Computed values

Within rigid-ion Morse (force field), BaSrZr2O6 (Pmn21) is found to have a highest Γ-point phonon frequency of the simulation cell of 943.1 cm-1.

Within DFT-LDA, the (010) surface of AlGaAs2 (Cm) (9.9 Å film) is found to have a valence band maximum below the vacuum level of 5.48 eV.

Within RPBE, Sr2MgB2O6 (100) (C2/m) (3.9 Å thick layer) (remark: doubtful: it includes the strain energy of another functional's geometry) is found to have a surface energy γ of 0.97 J m-2.

LaMnSi (P4/nmm) was studied in DFT (PBE), where its mean atomic volume equals 20.9 Å^3/atom.

D019 Ti3Sn (0001) (9.4 Å thick layer) was studied in PW91, where its near-Fermi-level density of states (DOS, window half-width ≈ 0.2 eV) equals 1.480 states/eV per atom.

MoAs (11-20) (P63/mmc) (5.0 Å thick layer) was studied in DFT (PBEsol), where its near-Fermi-level density of states (DOS, window half-width ≈ 0.2 eV) equals 0.960 states/eV per atom.

Within AM05, a neutral V_Sb center in Al3As2Sb (Imm2) (30 atoms/cell) (remark: doubtful: the moment doesn't fit the electron count, so bands are partly filled on this k-mesh) is found to have a total spin moment per cell of 0.556 Bohr magnetons and a maximum atom-resolved spin moment of 0.135 Bohr magnetons.

Within DFT (PBE), inverse spinel Mg2SnO4 (Imma) is found to have an a-axis lattice constant of 6.119 Å, a b-axis length of 6.289 Å and a c-axis lattice parameter of 8.696 Å.

GaBP2 (Pmc21) was studied in DFT (PBEsol), where its Voigt–Reuss–Hill shear modulus equals 85.36 GPa and its VRH Young's modulus equals 206.1 GPa.

The (100) surface of HfZrC2 (P4/nmm) (6.6 Å film) was studied in DFT (PBEsol), where its surface energy γ equals 3.60 J m-2.

Within DFT (PBEsol), a neutral V_Cu center in CuCrO2 (C2/m) (32 atoms/cell) (remark: doubtful: the moment doesn't fit the electron count, so bands are partly filled on this k-mesh) is found to have a total spin moment per cell of 0.853 Bohr magnetons and a maximum atom-resolved spin moment of 2.666 Bohr magnetons.

SnSiGe2 (P3m1) was studied in DFT (r2SCAN), where its near-Fermi-level density of states (DOS, window half-width ≈ 0.2 eV) equals 0.025 states/eV per atom.